Compound & System & Method & log10 kb (s⁻¹ per site, unit coverages) at 300 °C & log10 of the probability of reaction per impinging gas molecule at 300 °C, provided the layer does not block it \\
\hline
the reaction N2O* → N2* + O* on Rh(111) precovered with 1.9 acac per nm² & 1.57 nm² cell, acac: acetylacetonate & harmonic transition-state theory on RPBE//rev-vdW-DF2 & -10.1 & -7.6 \\